With GGA-PBE, we obtain for Ti$_2$CSi (space group R-3m) (+1.6% biaxial strain in the (0001) plane, other dimensions held) a density of states within about 0.2 eV of the Fermi energy of 0.496 states/eV per atom and a mean magnitude of the group velocity on the Fermi surface of 3.971 10⁵ m/s.

Calculations on PbGe$_2$SnTe$_5$ (space group P3m1) with rev-vdW-DF2 (remark: doubtful) yield a density of states within about 0.2 eV of the Fermi energy of 0.502 states/eV per atom.

Calculations on TiNbS$_4$ (space group P-6m2) (+2.25% shear strain between [11-20] and [1-100]) with r2SCAN+rVV10 yield a density of states within about 0.2 eV of the Fermi energy of 0.481 states/eV per atom.

Calculations on ordered VSi$_{0.5}$Ge$_{1.5}$ (space group Amm2) with r²SCAN yield a density of states within about 0.2 eV of the Fermi energy of 0.424 states/eV per atom.